{"formula": "La4ScTe5", "sg": "I4/mmm", "xc": "r²SCAN+rVV10", "calculated band gap with spin-orbit coupling [eV]": 0.00}